DFT results

Task: estimate the DFT-r2SCAN result for rhombohedral CdAlPSe [R3m, No. 160].
Answer: bulk modulus K 69 GPa

Q: What does DFT-PBEsol give for monoclinic Na2ThPbSeS3 [Pm, No. 6]?
A: The bulk modulus K is 39 GPa.

Q: What does MACE-MPA-0 (machine-learned potential) give for monoclinic Nb4Cu [C2/m, No. 12]?
A: The bulk modulus K is 162 GPa.

Q: What does DFT-PBEsol give for rhombohedral LuGaSe2 [R-3m, No. 166]?
A: The bulk modulus K is 44 GPa.

Task: estimate the PET-OMat-S (machine-learned potential) result for V2MoCu [Fm-3m].
Answer: bulk modulus K 174 GPa

Task: estimate the PET-OMAD-S (machine-learned potential) result for MgScGaO4 [Imma].
Answer: bulk modulus K 169 GPa

Q: What does PET-MAD-S 1.6 (machine-learned potential) give for monoclinic MgAsPN4 [Cc, No. 9]?
A: The bulk modulus K is 98 GPa.

Q: What does PET-OMAD-S (machine-learned potential) give for rhombohedral CuGePTe [R3m, No. 160]?
A: The bulk modulus K is 66 GPa.